{"compound": "AlGa3As4", "space_group": "P3m1, No. 156", "method": "PBEsol", "remark": "doubtful", "mean electronic dielectric constant ε∞": 13.05, "n_avg (long-wavelength limit, mean over directions)": 3.613}
{"compound": "Ge2Bi3SbTe8", "system": "isolated sheet, -1.5% biaxial strain in its plane", "method": "PBEsol", "calculated energy band gap [eV]": 1.01}
{"compound": "MoWO6", "space_group": "P4/mmm, No. 123", "system": "P4/mmm order with 67% unlike pairs", "method": "PBEsol", "E − E(Fm-3m ordering) [meV/atom]": -0.250}
{"compound": "Ga8N5P3", "space_group": "P3m1, No. 156", "system": "+3% biaxial strain in the (0001) plane, other dimensions held", "method": "PBE", "strain energy [meV/atom]": 19.71, "average in-plane stress (tensile positive) [GPa]": 6.713}